DFT results

calcium at the Σ5 (210)[001] symmetric tilt grain boundary in bcc molybdenum, solute coverage of one atom per 0.89 nm² by DFT-PBEsol (remark: only its sign in r2SCAN was checked against measurements) → free-surface minus interface segregation energy per solute atom (Rice-Wang, negative = embrittling), with the solute at its as-cleaved surface site -2.05 eV